Calculated properties

CdAlPd2 (space group Fm-3m) / PET-MAD-S 1.6 (machine-learned potential) / bulk modulus B 139 GPa
Al1 Ta2 W1 (space group P4/mmm, no. 123) / PET-OMat-S (machine-learned potential) / bulk modulus B 196 GPa
Al1 Si1 Ta1 (space group P21/m, no. 11), m/n superlattice, m = 4, n = 4 / PET-OMat-S (machine-learned potential) / bulk modulus B 146 GPa
B1 Pd1 Pt1 (space group Pmn21, no. 31), m/n superlattice, m = 1, n = 1 / r²SCAN / bulk modulus B 204 GPa
Al1 Cu2 Ga1 O4 (space group P-3m1, no. 164), m/n superlattice, m = 1, n = 1 / GGA-PBEsol / bulk modulus B 175 GPa
Ca2 Pt1 Rh1 Si2 (space group P-4m2, no. 115), m/n superlattice, m = 1, n = 1 / PET-OMat-S (machine-learned potential) / bulk modulus B 63 GPa
SrCaO2 (space group R-3m), 2 + 2 superlattice / GGA-PBEsol / bulk modulus B 103 GPa
Sc2TeSe (space group R3m) / PET-OMAD-S (machine-learned potential) / bulk modulus B 77 GPa
Cu1 O1 (space group P42/mmc, no. 131) / r²SCAN / bulk modulus B 166 GPa
FePd2Ag (space group P4/mmm) / EAM (force field) / bulk modulus B 153 GPa
Ag1 Au1 In6 La2 (space group P4mm, no. 99), m/n superlattice, m = 1, n = 1 / HSE / bulk modulus B 67 GPa
Cu1 P1 Sr1 (space group P-6m2, no. 187) / r²SCAN / bulk modulus B 72 GPa
Pd4Ag2ZnHg (space group P4/mmm), 1 + 1 superlattice / MACE-MPA-0 (machine-learned potential) / bulk modulus B 116 GPa
Al2 Mg1 S2 Se2 (space group C2, no. 5), m/n superlattice, m = 1, n = 1 / GGA-PBEsol / bulk modulus B 38 GPa
C2 Cd1 N4 Zn1 (space group R-3m, no. 166), m/n superlattice, m = 1, n = 1 / rVV10 / bulk modulus B 100 GPa
As1 Ga2 In1 P1 Sb1 (space group Pmm2, no. 25), m/n superlattice, m = 1, n = 1 / PET-MAD-S 1.6 (machine-learned potential) / bulk modulus B 58 GPa
LaYAl2O6 (space group P4/mmm), 1 + 1 superlattice / GGA-PBEsol / bulk modulus B 212 GPa
Cd1 Ga2 Ti1 (space group P4/mmm, no. 123) / HSE / bulk modulus B 102 GPa
Cr6CoRh (space group P-4m2), 2 + 2 superlattice / MACE-MPA-0 (machine-learned potential) / bulk modulus B 162 GPa
As2 Ca1 Rb2 Sr1 (space group P-4m2, no. 115) / r²SCAN / bulk modulus B 21 GPa
Cr1 Fe1 Ir2 (space group Pmm2, no. 25), m/n superlattice, m = 1, n = 1 / SevenNet-0 (machine-learned potential) / bulk modulus B 305 GPa
AlB2-type ZrB2 / PET-OMat-S (machine-learned potential) / bulk modulus B 226 GPa; vs measured: bulk modulus = 218 GPa
C2 Hf2 Si2 Ti1 Zr1 (space group P1, no. 1), m/n superlattice, m = 2, n = 2 / SevenNet-l3i5 (machine-learned potential) / bulk modulus B 153 GPa
Al1 Co4 Ge1 Mn2 (space group P4/mmm, no. 123), m/n superlattice, m = 1, n = 1 / PET-OMat-S (machine-learned potential) / bulk modulus B 218 GPa
Ru3 Ta2 Ti2 W1 (space group P4mm, no. 99), m/n superlattice, m = 2, n = 2 / PET-MAD-S 1.6 (machine-learned potential) / bulk modulus B 174 GPa
wurtzite MgO (space group P63mc) / PET-OMat-S+D3(BJ) (machine-learned potential) / bulk modulus B 114 GPa; vs measured: MgO (phase not stated): bulk modulus = 156 GPa (isothermal, Murnaghan fit to 94.1 GPa, diamond anvil compression)
Co2 Ni1 Ru3 (space group P3m1, no. 156) / MACE-MPA-0 (machine-learned potential) / bulk modulus B 235 GPa
Al2 Cr5 Mo1 (space group P-4m2, no. 115) / MACE-MPA-0 (machine-learned potential) / bulk modulus B 182 GPa
Bi1 O4 Y1 (space group C2/c, no. 15) / GGA-PBEsol / bulk modulus B 136 GPa
Ba2CuAgSb2 (space group P-6m2), 1 + 1 superlattice / r²SCAN / bulk modulus B 46 GPa
Lu2 Nb1 O8 Ta1 (space group C2, no. 5), m/n superlattice, m = 1, n = 1 / GGA-PBEsol / bulk modulus B 168 GPa
Fe1 Ru2 Sc3 (space group Cmmm, no. 65) / PET-OMat-S (machine-learned potential) / bulk modulus B 98 GPa